{"compound": "H-H bond scission in adsorbed H2 to give 2 H* on Ir(111) precovered by 6.8 I nm⁻²", "system": "1.03 nm² of surface per periodic cell", "method": "rev-vdW-DF2", "remark": "this method missed its lab check on clean surfaces' barriers; an adsorbed state may be short-lived; getting through the layer probably has a higher barrier; no saddle was found on the path", "energy of the proposed path's top above the adsorbed reactant [eV]": 0.22}